Q: What does TASK on r2SCAN geometries give for GaAs (F-43m) with Sn on 3.12% of the As sites (6.9×10²⁰ cm⁻³) (periodic array of neutral dopants, at the undoped r2SCAN lattice, no spin-orbit coupling) (remark: not checked against measurements)?
A: The depth of the Fermi level below the VBM (pristine host, same hole density, compensating jellium) is 0.235 eV.

Q: What does TASK on r2SCAN geometries give for Ge (Fd-3m) with Be on 1.56% of the Ge sites (6.8×10²⁰ cm⁻³) (periodic array of neutral dopants, at the undoped r2SCAN lattice, no spin-orbit coupling, conduction band edge taken at L) (remark: not checked against measurements)?
A: The depth of the Fermi level below the VBM is 0.529 eV and the Fermi level position below the conduction band minimum is 1.266 eV.

Task: estimate the r2SCAN on r2SCAN+rVV10 geometries result for Ta-substituted 2H-MoTe₂ (P63/mmc, 4.17% of Mo replaced, N_Ta = 5.4×10²⁰ cm⁻³) (bulk layered crystal, periodic array of neutral dopants, at the undoped r2SCAN+rVV10 lattice, no spin-orbit coupling) (remark: not checked against measurements; the sampled k-points may miss some valleys).
Answer: depth of the Fermi level below the VBM 0.115 eV and Fermi level position below the conduction band minimum 0.976 eV

Task: estimate the TASK on r2SCAN geometries result for InAlP₂:Mg (P-4m2, [Mg] = 3.4×10²⁰ cm⁻³, 3.12% of In sites) (ordered alloy, periodic array of neutral dopants, at the undoped r2SCAN lattice, no spin-orbit coupling) (remark: not checked against measurements).
Answer: rigid-band Fermi energy measured downward from the valence band edge of the dopant-free host at matched hole density 0.155 eV and Fermi-level density of states N(EF) for the same number of holes in rigid host bands 4.1e+21 per eV per cm³

Q: What does HSE06 on r2SCAN geometries give for Fd-3m Si_(1−x)In_x with x = 0.781% (3.9×10²⁰ substitutional In atoms per cm³) (periodic array of neutral dopants, at the undoped r2SCAN lattice, no spin-orbit coupling) (remark: not checked against measurements)?
A: The depth of the Fermi level below the VBM (pristine host, same hole density, compensating jellium) is 0.165 eV.

Task: estimate the TASK on r2SCAN geometries result for F-43m AlAs containing 6.8×10²⁰ cm⁻³ of Cd_Al defects (3.12% of Al sites) (periodic array of neutral dopants, at the undoped r2SCAN lattice, no spin-orbit coupling) (remark: not checked against measurements).
Answer: rigid-band Fermi energy measured downward from the valence band edge of the dopant-free host at matched hole density 0.145 eV and Fermi-level density of states N(EF) for the same number of holes in rigid host bands 6.9e+21 per eV per cm³

Task: estimate the HSE06 on r2SCAN geometries result for BAs:C (F-43m, [C] = 1.1×10²¹ cm⁻³, 3.12% of the As sublattice) (periodic array of neutral dopants, at the undoped r2SCAN lattice, no spin-orbit coupling) (remark: not checked against measurements).
Answer: rigid-band Fermi energy measured downward from the valence band edge of the dopant-free host at matched hole density 0.385 eV and Fermi-level density of states N(EF) for the same number of holes in rigid host bands 4.7e+21 per eV per cm³

Q: What does DFT (r2SCAN) give for F-43m InSb containing 2.3×10²⁰ cm⁻³ of C_Sb defects (1.56% of Sb sites) (periodic array of neutral dopants, at the undoped r2SCAN+rVV10 lattice, no spin-orbit coupling) (remark: not checked against measurements; the doped cell's gap is inverted)?
A: The depth of the Fermi level below the VBM is 0.120 eV and the Fermi level position below the conduction band minimum is 0.104 eV.

Task: estimate the TASK on r2SCAN geometries result for BP (F-43m) with Mg on 6.25% of the B sites (2.7×10²¹ cm⁻³) (periodic array of neutral dopants, at the undoped r2SCAN lattice, no spin-orbit coupling) (remark: not checked against measurements).
Answer: depth of the Fermi level below the VBM (pristine host, same hole density, compensating jellium) 0.622 eV

Task: estimate the TASK on r2SCAN geometries result for BP (F-43m) with C on 6.25% of the P sites (2.7×10²¹ cm⁻³) (periodic array of neutral dopants, at the undoped r2SCAN lattice, no spin-orbit coupling) (remark: not checked against measurements).
Answer: rigid-band Fermi energy measured downward from the valence band edge of the dopant-free host at matched hole density 0.623 eV and Fermi-level density of states N(EF) for the same number of holes in rigid host bands 7e+21 per eV per cm³

Task: estimate the DFT (r2SCAN) result for crystalline germanium (Fd-3m) doped to 1.4×10²¹ cm⁻³ with substitutional vanadium (3.12 atomic percent) (periodic array of neutral dopants, at the undoped r2SCAN lattice, no spin-orbit coupling, conduction band edge taken at L) (remark: not checked against measurements).
Answer: depth of the Fermi level below the VBM (pristine host, same hole density, compensating jellium) 0.492 eV

Q: What does LAK on r2SCAN geometries give for InAs (F-43m) with Sn on 6.25% of the As sites (1.1×10²¹ cm⁻³) (periodic array of neutral dopants, at the undoped r2SCAN+rVV10 lattice, no spin-orbit coupling) (remark: not checked against measurements)?
A: The rigid-band Fermi energy measured downward from the valence band edge of the dopant-free host at matched hole density is 0.273 eV and the Fermi-level density of states N(EF) for the same number of holes in rigid host bands is 6.5e+21 per eV per cm³.